compound	space group	case	functional	remark	minimum Ge–W interatomic distance in charge state 0 [Å]	distance of the Ge atom from the lattice site, charge 0 [Å]
2H-tungsten diselenide	No. 194	point defect Ge_Se	r2SCAN+rVV10	this charge state isn't settled	2.46	0.24